At the HSE06 hybrid DFT level, neutral Zn_Cd in ordered Mg0.25Cd0.5Zn0.25Se (No. 111) (pure-element reservoirs, 32-atom supercell) shows an E_f of -0.15 eV.
At the optPBE-vdW level, neutral Rh_i in yttrium rhodium platinum silicide (YRhPtSi2) (No. 119) (pure-element reservoirs, 25-atom supercell) (remark: doubtful: it includes the strain energy of another functional's geometry) shows an E_f of 2.20 eV.
According to DFT-LDA, a neutral Au-on-Cu antisite in ZrAuCu4 (F-43m) (24-atom cell, from the pure elements) (remark: doubtful: it includes the strain energy of another functional's geometry) has an E_f of -0.20 eV.
At the DFT-LDA level, neutral P_i in yttrium zirconium phosphide (Y2ZrP3) (No. 139) (pure-element reservoirs, 30-atom supercell) (remark: doubtful: it includes the strain energy of another functional's geometry) shows an E_f of 0.97 eV.
At the MACE-MPA-0 (machine-learned potential) level, neutral v_N in Ti5Ge3N (No. 193) (pure-element reservoirs, 36-atom supercell) shows an E_f of 2.60 eV.
According to DFT-LDA, neutral v_F (site 3 of 6) in AuSb2F12 (No. 2) (pure-element reservoirs, 30-atom supercell) (remark: doubtful: it includes the strain energy of another functional's geometry) has an E_f of 2.80 eV.
At the HSE06 hybrid DFT level, neutral v_Mg in Ba-Mg-Al compound Ba2Mg3Al (No. 166) (pure-element reservoirs, 24-atom supercell) (remark: doubtful: it includes the strain energy of another functional's geometry) shows an E_f of 0.88 eV.
According to SOGGA, a neutral Ga vacancy in V3GaN (Cmcm) (30-atom cell, from the pure elements) (remark: doubtful: it includes the strain energy of another functional's geometry) has an E_f of 3.08 eV.
According to mBEEF, neutral Nb_i in magnesium niobium oxide (Mg2Nb2O7) (No. 2) (pure-element reservoirs, 44-atom supercell) (remark: doubtful: it includes the strain energy of another functional's geometry) has an E_f of 2.84 eV.
At the r2SCAN meta-GGA level, neutral v_Al in Nb-Ru-Ni-Al compound NbRuNiAl (No. 119) (pure-element reservoirs, 32-atom supercell) shows an E_f of 2.72 eV.
At the OFR2 level, neutral Zr_i in Sc-Hf-Zr compound ScHfZr6 (No. 187) (pure-element reservoirs, 24-atom supercell) (remark: doubtful: it includes the strain energy of another functional's geometry) shows an E_f of 2.73 eV.
At the SevenNet-0 (machine-learned potential) level, a neutral In vacancy (next to 3 As and 1 Sb) in In3GaAs3Sb (Pmm2) (32-atom cell, from the pure elements) shows an E_f of 1.47 eV.
According to SevenNet-0 (machine-learned potential), neutral v_O (next to 1 Ca and 3 In) in calcium indium oxide (CaIn5O8) (No. 216) (pure-element reservoirs, 56-atom supercell) has an E_f of 4.47 eV.
At the r2SCAN meta-GGA level, neutral v_N (site 4 of 4) in ordered Si0.5Ge1.5N2O (No. 1) (pure-element reservoirs, 30-atom supercell) shows an E_f of 3.99 eV.
According to r2SCAN meta-GGA, neutral v_Ge (site 4 of 4) in yttrium germanide (Y4Ge7) (No. 4) (44-atom host supercell, Y-rich regime) has an E_f of -1.20 eV.
According to MACE-MPA-0 (machine-learned potential), neutral Se_i in Y5SiSe5 (No. 2) (pure-element reservoirs, 33-atom supercell) has an E_f of -0.01 eV.
According to DFT (PBEsol), a neutral Sb vacancy (5-fold site) in BaAg3Sb2 (P-1) (24-atom cell, from the pure elements) has an E_f of 1.32 eV.
According to SCAN+rVV10, a neutral Mg-on-Rh antisite in MgRh3Zn2O8 (R-3m) (28-atom cell, from the pure elements) (remark: doubtful: it includes the strain energy of another functional's geometry) has an E_f of -3.33 eV.
According to optB88-vdW, neutral v_Sn (site 2 of 2) in tantalum tin selenide (TaSn4Se10) (No. 164) (pure-element reservoirs, 45-atom supercell) (remark: doubtful: it includes the strain energy of another functional's geometry) has an E_f of 2.26 eV.
At the HSE06+D3(BJ) level, neutral v_Se in TiSn3S6Se2 (No. 164) (pure-element reservoirs, 36-atom supercell) (remark: doubtful: it includes the strain energy of another functional's geometry) shows an E_f of 1.80 eV.
According to r2SCAN-L, a neutral Se-on-W antisite (site 1 of 2) in Ta2W2S3Se5 (P3m1) (48-atom cell, from the pure elements) (remark: doubtful: it includes the strain energy of another functional's geometry) has an E_f of 5.00 eV.
According to rVV10, a neutral In-on-Ga antisite (site 3 of 3) in InGaSeTe (P3m1) (36-atom cell, from the pure elements) has an E_f of -0.10 eV.
According to r2SCAN meta-GGA, neutral Co_Zn in Co-Pd-Zn compound CoPd6Zn (No. 123) (pure-element reservoirs, 32-atom supercell) (remark: doubtful: the run may have ended in a false, metastable or unconverged electronic or spin state) has an E_f of 1.44 eV.
According to DFT (PBEsol), neutral C_i in HfZrCSb (No. 164) (pure-element reservoirs, 32-atom supercell) has an E_f of 2.21 eV.
At the HSE06 hybrid DFT level, neutral v_N (next to 6 Hf) in scandium indium hafnium nitride (ScIn2Hf4N7) (No. 12) (pure-element reservoirs, 28-atom supercell) (remark: doubtful: it includes the strain energy of another functional's geometry) shows an E_f of 4.57 eV.
According to r2SCAN meta-GGA, neutral Y_i in YCu6O8Cl (No. 225) (pure-element reservoirs, 32-atom supercell) has an E_f of -4.98 eV.
At the PET-OMat-S (machine-learned potential) level, neutral H_i in PtPbAsO6 (No. 149) (pure-element reservoirs, 27-atom supercell) shows an E_f of -1.40 eV.
According to PET-OMat-S (machine-learned potential), neutral v_Sc (site 1 of 4) in ordered Sc3.5Ga1.5N (No. 65) (pure-element reservoirs, 24-atom supercell) has an E_f of 2.37 eV.
According to r2SCAN meta-GGA, neutral v_In (site 5 of 5) in In-Sn-Bi compound In12SnBi3 (No. 123) (pure-element reservoirs, 32-atom supercell) (remark: doubtful: it includes the strain energy of another functional's geometry) has an E_f of -0.11 eV.
According to r2SCAN meta-GGA, neutral Ta_i in ordered SrTa0.5Nb0.5O3 (No. 123) (pure-element reservoirs, 30-atom supercell) has an E_f of 8.01 eV.
According to r2SCAN meta-GGA, neutral Va_Ta in Ta-V-Pd compound Ta2VPd9 (No. 123) (pure-element reservoirs, 24-atom supercell) (remark: not the ground state) has an E_f of 1.39 eV.
According to optB88-vdW, neutral Ga_Rh (next to 2 Ga, 2 Pt and 8 Rh) in Rh-Pt-Ga compound Rh6PtGa (No. 12) (pure-element reservoirs, 32-atom supercell) (remark: doubtful: it includes the strain energy of another functional's geometry) has an E_f of -0.74 eV.